a free-standing (100) film of 2 cation layers cut from polar orthorhombic (Pca21) HfO2, polar axis c, with 2 H2O taken up on each face per 25 Å² cell by r2SCAN+rVV10 (remark: not checked against measurements) → percent change in the distance between cation planes 1 and 2 with respect to the bulk (counting inward from each surface and averaging the two) 1.9 %